First-principles data

When alpha-NaVO₂ is calculated with DFT (r2SCAN), the density is 4.26 g/cm³ and the energy above competing phases is -45 meV/atom.

When Sm₄PdO₇ (P1̄) is calculated with DFT (r2SCAN), the bulk modulus is 149 GPa.

When CsCl-type CaPd is calculated with r2SCAN with the coupling to phonons, the Sommerfeld coefficient γ in r2SCAN is 1.77 mJ/(mol K²).

We ran DFT (r2SCAN) on In₃S₄ (C2/m) and found that its density is 4.92 g/cm³, its energy above competing phases is 48 meV/atom, its cohesive energy is 3.40 eV/atom and its states at Fermi level is 0.17 per eV per atom.

We ran DFT (r2SCAN) on Sc₂Ti₂N₃ (I4/mmm) and found that its formation energy is -1.72 eV/atom.

We ran DFT (r2SCAN) on Li₃TbP₂ (P3̄m1) and found that its formation energy is -1.16 eV/atom.

We ran DFT (r2SCAN) on Sr6CuAg (P-31c) and found that its phonon-limited resistivity at 300 K along the best direction in r2SCAN is 62.61 μΩ cm.

When Al₄SnS₈ (R3m) is calculated with HSEsol, the formation energy is -1.04 eV/atom.

We ran strained cells' levels (r2SCAN, without spin-orbit coupling) on beta-gallium selenide and found that its holes' deformation potential is 3.4 eV.

We ran an independent-particle absorption spectrum (r2SCAN, shifted to HSE06's gap) on calcite LuBO3 (R-3c) (gap: HSE06, wavelength: 470, thickness: 500) and found that its calculated height of the onset of absorption above the band gap is 0.43 eV, its refractive index at 470 nm is 1.80 and its birefringence at 470 nm is 0.057.

When AgCd2GaS4 (Pmn21) is calculated with Boltzmann equation in r2SCAN, the share of the lattice thermal conductivity that is tunnelling between modes at 300 K by the Boltzmann equation in r2SCAN is 5.36 %, the ratio of the best direction's lattice thermal conductivity to the worst's at 300 K by the Boltzmann equation in r2SCAN is 1.12, the lattice thermal conductivity in its worst direction at 300 K by the Boltzmann equation in r2SCAN is 1.81 W/(m K), the mean width of the phonons, as a share of their frequency, at 300 K by the Boltzmann equation in r2SCAN is 2.21 % and the mean lattice thermal conductivity in r2SCAN at 300 K is 1.93 W/(m K).

When KTbZnTe₃ (Cmcm) is calculated with r2SCANh (remark: 4f levels left out), the calculated least direct gap is 2.24 eV and the calculated band gap with spin-orbit coupling is 2.01 eV.

We ran DFT (r2SCAN) on Th2CI3 (C2/m) (remark: the magnetic order is undecided) and found that its magnetic moment is 0.05 μB/atom.

When neodymium dititanate pyrochlore is calculated with DFT (r2SCAN), the formation energy is -3.55 eV/atom.

When AgHgAsO₄ (Fdd2) is calculated with DFT (r2SCAN), the formation energy is -0.87 eV/atom.

When RaMgF₄ (Cmcm) (element: F, site: F2) is calculated with BSE on r2SCAN, the depth of the F K edge's first peak under the conduction band by the Bethe-Salpeter equation is 0.5 eV and the linear dichroism of the F K edge is 1.42 Mb.

We ran r2SCAN+rVV10 on Hg3SeF4 (Cc) and found that its density is 8.49 g/cm³, its energy above competing phases is 16 meV/atom and its cohesive energy is 2.38 eV/atom.

We ran DFT (r2SCAN) on Ti₄MoSe₄ (I4/m) and found that its resistivity at 300 K of a square wire 8 nm wide in r2SCAN, with any correction for spin-orbit coupling is 83.0 μΩ cm, its Drude lifetime of the electrons at 300 K in r2SCAN, with any correction for spin-orbit coupling is 12.4 fs, its phonon-limited resistivity at 77 K by Ziman's formula in r2SCAN, with any correction for spin-orbit coupling is 8.34 μΩ cm, its plasma energy in r2SCAN, with any correction for spin-orbit coupling is 2.43 eV, its rise of the phonon-limited resistivity with temperature at 300 K in r2SCAN, with any correction for spin-orbit coupling is 0.378 % per K and its ratio of the highest to the lowest resistivity by direction in r2SCAN, with any correction for spin-orbit coupling is 1.18.

When Cd₃ZnO₄ (Pmn2₁) is calculated with DFT (r2SCAN), the formation energy is -1.29 eV/atom.

When tin(II) bromide(001) surface (Pnma) is calculated with r2SCAN+rVV10, the surface energy is 0.22 J/m2.

When HfSi₂O₆ (P4₂/mnm) (temperature: 300, grain: 20) is calculated with DFT (r2SCAN), the lattice thermal conductivity along c at 300 K by the Boltzmann equation in r2SCAN is 8.69 W/(m K).

When Zn₂VN₃ (Cmc2₁) is calculated with an optimally tuned hybrid (PBE-based, with a spin-orbit correction), the calculated excess of the least direct gap over the band gap, by the optimally tuned hybrid is 0.19 eV.

We ran Boltzmann equation in r2SCAN+rVV10 on Ba3V2O8 (R-3m) and found that its share of the lattice thermal conductivity that is tunnelling between modes at 300 K by the Boltzmann equation in r2SCAN is 27.56 %, its ratio of the best direction's lattice thermal conductivity to the worst's at 300 K by the Boltzmann equation in r2SCAN is 1.07, its lattice thermal conductivity in r2SCAN with dispersion forces at 300 K in the worst direction is 1.15 W/(m K), its mean width of the phonons, as a share of their frequency, at 300 K by the Boltzmann equation in r2SCAN is 6.24 % and its mean lattice thermal conductivity at 300 K by the Boltzmann equation in r2SCAN is 1.18 W/(m K).

We ran derived from AMSET without the carriers' screening of phonons (r2SCAN's bands fitted to HSE06's, with spin-orbit coupling), and from the phonons' Boltzmann equation (r2SCAN) on pyrite-type CdS₂ and found that its peak figure of merit with electrons at 900 K for the lattice scaled from 300 K is 0.931.